PBEsol+D3(BJ) gives the ordered Cd₀.₅Zn₀.₅S(112̄0) surface (#156) (3.9 Å thick layer) an E_surf of 0.62 J m⁻².
r2SCAN+rVV10 predicts that the (100) surface of PbSn4Se5 (I4/mmm) (4.2 Å film) (remark: doubtful: it includes the strain energy of another functional's geometry) has an E_surf of 0.29 J m⁻².
PET-MAD-S 1.6 (machine-learned potential) predicts that the (100) surface of Ga2S2Te (I41md) (10.8 Å film) (remark: doubtful: the cell's symmetry or starting geometry may have kept it from a lower structure) has an E_surf of 0.82 J m⁻².
GGA-PBEsol predicts that the ZrBeB(112̄0) surface (#187) (6.8 Å thick layer) has an E_surf of 3.14 J m⁻².
PBE+D3(BJ) predicts that the AlIn₂As₃(112̄0) surface (#156) (4.3 Å thick layer) (remark: doubtful: it includes the strain energy of another functional's geometry) has an E_surf of 0.60 J m⁻².
GGA-PBE predicts that the cubic sodium monosulfide(111) surface (7.5 Å thick layer) (remark: doubtful: it includes the strain energy of another functional's geometry) has an E_surf of 0.24 J m⁻².
PET-OMat-S (machine-learned potential) predicts that the Rh₃Te₂(100) surface (#63) (7.4 Å thick layer) has an E_surf of 0.76 J m⁻².
PET-OMat-S (machine-learned potential) predicts that the (100) surface of MoSi2-type Hf2Cu (I4/mmm) (7.8 Å film) has an E_surf of 1.94 J m⁻².
GGA-PBEsol predicts that the L12 In₃Sc(111) surface (12.9 Å thick layer) has an E_surf of 0.71 J m⁻².
r²SCAN predicts that the Mo₃W₂Nb(100) surface (#12) (9.5 Å thick layer) has an E_surf of 3.90 J m⁻².
MACE-MPA-0+D3(BJ) (machine-learned potential) predicts that the (11-20) surface of PbCdSSe (R3m) (8.2 Å film) has an E_surf of 0.49 J m⁻².
GGA-PBE gives the rutile-type calcium dibromide(001) surface (6.6 Å thick layer) an E_surf of 0.33 J m⁻².
GGA-PBE predicts that the IrRu₂(100) surface (#71) (5.4 Å thick layer) has an E_surf of 2.90 J m⁻².
GGA-PBEsol gives the (001) surface of GeSiO4 (P-421m) (11.2 Å film) an E_surf of 2.59 J m⁻².
GGA-PBEsol gives the ordered Sr₀.₅Ca₀.₅S₀.₅Te₀.₅(112̄0) surface (#160) (11.0 Å thick layer) (remark: doubtful: it includes the strain energy of another functional's geometry) an E_surf of 0.71 J m⁻².
PET-OMAD-S (machine-learned potential) gives the Al₃GaN₃P(112̄0) surface (#156) (5.0 Å thick layer) an E_surf of 1.31 J m⁻².
optB86b-vdW predicts that the (010) surface of CuIn2 (C2/m) (8.6 Å film) (remark: doubtful: it includes the strain energy of another functional's geometry) has an E_surf of 0.66 J m⁻².
GGA-PBEsol predicts that the ordered Ga₀.₂Al₀.₈P(112̄0) surface (#160) (5.8 Å thick layer) has an E_surf of 1.03 J m⁻².
RPBE gives the ReSTe(001) surface (#216) (10.2 Å thick layer) (remark: doubtful: it includes the strain energy of another functional's geometry) an E_surf of 0.36 J m⁻².
WC gives the Sn₂AgLi₂(001) surface (#141) (5.0 Å thick layer) (remark: doubtful: it includes the strain energy of another functional's geometry) an E_surf of 1.00 J m⁻².
GGA-PBEsol predicts that the ordered InP₀.₅Sb₀.₅(112̄0) surface (#160) (4.4 Å thick layer) has an E_surf of 0.41 J m⁻².
WC gives the strontium iron arsenide(101) surface (#139) (11.3 Å thick layer) (remark: doubtful: it includes the strain energy of another functional's geometry) an E_surf of 1.53 J m⁻².
GGA-PBEsol gives the ordered Ta₀.₅Nb₀.₅(010) surface (#65) (4.6 Å thick layer) an E_surf of 2.48 J m⁻².
LAK gives the KSbO₂(001) surface (#15) (4.6 Å thick layer) (remark: doubtful: it includes the strain energy of another functional's geometry) an E_surf of 0.32 J m⁻².